Calculated properties

- Ba2Au (Amm2): PBEsol bulk modulus 23 GPa
- Zr4PdPtSi4 (C2/m): r2SCAN density 7.628 g/cm3, average nearest-neighbor distance 2.552 Å, unit cell dimension a 9.091 Å, cell parameter along the b axis 5.399 Å, c lattice constant 7.604 Å, ∠(a, c) of the conventional cell 114.7 °
- W6SiAs (Pm-3), constrained to the V6SiAs lattice: PBEsol resistivity ρ at 300 K 9.4 μΩ cm
- Sn3CSi6 (Cm): PET-OMAD-S (machine-learned potential) (remark: doubtful: the cell and its end members may not have kept one structure) formation energy referenced to the Cm phases of Sn2Si3 and C2Si3 31.89 meV per atom
- Cs2Na2SeTe (P4mm): SCAN ΔHf -1.23 eV/atom
- manganese disilicide (P6422): PBEsol V/N 11.5 Å³/atom
- PtAl4 (I4/mmm): PET-OMAD-S (machine-learned potential) VRH shear modulus G 41.30 GPa, aggregate Young's modulus Y (VRH) 109.0 GPa, C11 144.2 GPa, C12 79.51 GPa, C13 70.88 GPa, C33 179.0 GPa
- GaAlIn2N4 (Pc): DSH theoretical bandgap 2.65 eV